First-principles data

Calculations on strontium lanthanum manganese oxide (Sr3LaMn4O12) in Pmm2, no. 25 with r2SCAN+U yield a mean atomic volume of 11 Å^3/atom.
With r2SCAN meta-GGA, we obtain for BaLaMnTe4 in P21/m (remark: With all its spins parallel, the crystal lies 84 meV per spin above this order in r2SCAN+rVV10, which is far more than in the model. So its spins don't follow the model, and none of these values can be relied on) a Θ_CW of -197 K.
Calculations on vanadium molybdenum fluoride (V2MoF8) in C2/m, no. 12 with r2SCAN+U yield an occupation n_3d per V atom of 3.1, a mean energy of the filled vanadium 3d states measured from the Fermi level of -2.34 eV, an occupation n_4d per Mo atom of 3.8, a mean energy of the filled molybdenum 4d states measured from the Fermi level of -4.03 eV, an occupation n_2p per F atom of 5.6 and a mean energy of the filled fluorine 2p states measured from the Fermi level of -6.30 eV.
Calculations on the Ag-Ga-Al compound AgGa3Al2 in C2/m, no. 12 with r2SCAN meta-GGA yield a DOS at the Fermi level of 0.35 per eV per atom.
With r2SCAN meta-GGA, we obtain for the Hf-V-Mn compound HfVMn in Amm2, no. 38 an average Bader charge of Hf of 1.08 e, an average Bader charge of V of -0.16 e and an average Bader charge of Mn of -0.92 e.
Calculations on Ba3P4O13 in P1, no. 1 with r2SCAN meta-GGA yield a stiffness coefficient c24 of -1.0 GPa, a stiffness coefficient c25 of 0.1 GPa, a stiffness coefficient c26 of -2.4 GPa, a stiffness coefficient c34 of -18.5 GPa, a stiffness coefficient c35 of -9.9 GPa and a stiffness coefficient c36 of -2.7 GPa.
Calculations on the Ta-V-Ir-Pt compound TaVIrPt in Pmmm, no. 47 with r2SCAN meta-GGA yield a partial DOS of Ta 5d states at E_F per eV and Ta atom of 0.50, a partial DOS of V 3d states at E_F per eV and V atom of 0.93, a partial DOS of Ir 5d states at E_F per eV and Ir atom of 0.24 and a partial DOS of Pt 5d states at E_F per eV and Pt atom of 0.16.
With r2SCAN meta-GGA, we obtain for the Sc-Ir-Pd compound Sc3IrPd2 in P4/mmm, no. 123 a reflectance dip wavelength of 410 nm and a reflectivity at the dip wavelength of 25 %.